Calculated properties

Formula & Method & Remark & Electron barrier from the lower sheet into the upper [eV] \\
\hline
gallium selenide/zirconium nitride bromide heterobilayer & r2SCAN+rVV10 with HSE06 band edges & - & 1.078 \\
antimonene/tin disulfide heterobilayer & r2SCAN+rVV10 with HSE06 band edges & unreliable, as it has next to no gap & 1.440 \\